Calculated properties

Compound & Symmetry & Theory & Remark & Energy of mixing from SrRuO3 and BaRuO3 in the Imma structure [meV/atom] \\
\hline
BaSrRu2O6 & Imm2 & optB88-vdW & doubtful: it includes the strain energy of another functional's geometry & 11.85 \\